Computed values

| Formula | Space group | Case | Theory | Remark | Result |
|---|---|---|---|---|---|
| ordered P2Se2.75S0.25 | P1 | - | r2SCAN+D3(BJ) | - | volume 24.9 Å³/atom |
| Cd5B3O9F | Cm | neutral Cd vacancy (next to 6 O), 36-atom cell | r2SCAN0 | - | computed widest gap near the Fermi level 3.027 eV; computed gap between filled and empty levels 1.112 eV; net spin moment of the cell 2 μB; largest spin moment on one atom 0.467 μB |
| Co2PdNi(11-20) surface | P-6m2 | d_slab = 5.1 Å | PBEsol | - | density of states within about 0.2 eV of the Fermi level 1.254 states/eV per atom; spin polarisation near the Fermi level -75.15 %; largest spin moment on one atom 1.959 μB |
| B2 LiTl(110) surface | - | d_slab = 21.7 Å | r2SCAN | doubtful | surface energy 0.44 J/m2 |
| zinc blende magnesium selenide | - | Sb(Mg) defect, 1 in every 27 substituted | PBEsol | - | substitution energy 4.14 eV |
| NbGe2 | P3212 | Zn substituting for Ge, 1 in 18 | LDA | - | density of states within about 0.4 eV of the Fermi level 0.342 states/eV per atom |
| Ni3Au2CuSn6 | P-31m | (10-10) surface, 12.2 Å film | PBEsol | - | surface energy 1.13 J/m2 |
| BaSI(010) surface | C2/m | d_slab = 9.5 Å | WC | - | electron affinity 2.69 eV |
| LaHg2(11-20) surface | P6/mmm | d_slab = 12.5 Å | rev-vdW-DF2 | - | work function 4.02 eV |
| Na2BeGeSe4 | I-4 | neutral V(Na) defect (site 2 of 2), 32-atom cell, μ_i = μ_i(pure element) | TM | doubtful: it includes the strain energy of another functional's geometry | formation energy 3.09 eV |
| ordered Rb0.5K0.5Ba2BiO5 | C2/m | - | HSE06 | - | mean distance from K to its 10 nearest neighbours 3.225 Å; mean distance from Rb to its 10 nearest neighbours 3.238 Å |
| Ti4Nb4Mo7Pb | Cmmm | middle pair | r2SCAN | doubtful | interaction energy of the pair (negative for attraction) 0.050 eV |
| ordered Sn0.5Ge0.5S0.25Te0.75 | R3m | neutral V(Te) defect (next to 6 Ge), 32-atom cell, μ_i = μ_i(pure element) | HSE06 | doubtful: it includes the strain energy of another functional's geometry | formation energy 2.11 eV |
| ordered Mg0.4Cd0.6S0.6Se0.4 | Imm2 | - | HSE06 | - | volume 25.7 Å³/atom |
| RuPt5Pd4(110) surface | P4/mmm | d_slab = 7.7 Å | PBEsol | - | surface energy 2.26 J/m2 |
| Al6AsSb5 | C2 | (100) surface, 19.3 Å film | PBEsol | - | electron affinity 4.35 eV |
| MgScZnIn(110) surface | F-43m | d_slab = 7.2 Å | r2SCAN+SOC | - | work function 4.13 eV |
| Pt9Ge5As | Cmcm | dopants far apart | PBEsol | - | density of states within about 0.4 eV of the Fermi level 0.386 states/eV per atom; interaction energy of the pair (negative for attraction) 0.040 eV |
| CuGa2Te4 | P-42m | neutral Ga-on-Cu antisite, 28-atom cell, from the pure elements | PBEsol | - | formation energy -0.96 eV |
| ordered Cd0.8Hg0.2S0.2Se0.8 | Imm2 | - | r2SCAN | - | lattice constant a 4.313 Å; lattice constant b 4.315 Å; lattice constant c 30.37 Å |
| ordered TlBr0.8I0.2 | I4/mmm | - | PBEsol | - | mean electron effective mass 0.31 m_e |
| rhombohedral zinc germanate | - | neutral V(O) defect (site 2 of 4), 42-atom cell, μ_i = μ_i(pure element) | HSE06 | - | formation energy 4.03 eV |
| MnF2 | Pbcn | neutral F vacancy, 24-atom cell | PBEsol+DMFT | - | largest lasting moment of a d shell in the paramagnet 4.924 μB; largest instantaneous moment of a d shell 4.931 μB |
| orthorhombic tungsten monoboride | - | Re(W) defect, 1 in every 14 substituted | r2SCAN | - | lattice constant a 3.153 Å; lattice constant b 8.464 Å; lattice constant c 3.093 Å; mean distance from the doped site to its 7 nearest neighbours 2.342 Å; change in volume per atom -0.251 % |
| Al5PSb4 | I-4 | neutral Al vacancy (next to 4 Sb), 40-atom cell, from the pure elements | r2SCAN+D3(BJ)-ATM | doubtful | formation energy 3.10 eV |
| CaYRh2(110) surface | P4/mmm | d_slab = 9.5 Å | r2SCAN+D3(BJ)-ATM | - | surface energy 1.49 J/m2 |
| Y4BiP3S4 | I-42m | - | r2SCAN | - | volume 20.8 Å³/atom |
| Na2PdH4(100) surface | I4/mmm | d_slab = 13.1 Å | HSE06 | - | computed smallest direct gap 3.457 eV |
| La2PdAl2 | C2/m | Ni(Al) defect (4-fold site), 1 in every 12 substituted | PET-OMat-S (machine-learned potential) | - | substitution energy 0.62 eV |
| Fe2Pt2PdMn2Ni | C2/m | - | PBEsol | - | density of states within about 0.4 eV of the Fermi level 1.121 states/eV per atom; spin polarisation near the Fermi level -12.22 %; largest spin moment on one atom 3.164 μB; energy of mixing from Fe2Pt2PdNi3 and Fe2Pt2PdMn3 in the C2/m structure -60.16 meV/atom |
| CdInSbSe | R3m | (11-20) surface, 9.0 Å film | TASK | - | electron affinity 3.24 eV |
| Ir4SeO7 | P1 | pair in the middle configuration | r2SCAN+D3(BJ) | - | density of states within about 0.4 eV of the Fermi level 0.502 states/eV per atom |